First-principles data

| Crystal | Space group | System | Method | Remark | net spin moment [Bohr magnetons per atom] |
|---|---|---|---|---|---|
| hexagonal Sr$_2$FeAuP$_2$ | P$\bar{6}$m2, No. 187 | - | HSE06 | not the ground state | 0.56 |
| rhombohedral MnCo$_4$Ga$_3$ | R$\bar{3}$m, No. 166 | -3.6% biaxial strain in the (0001) plane, other dimensions held | r2SCAN+rVV10 | - | 0.66 |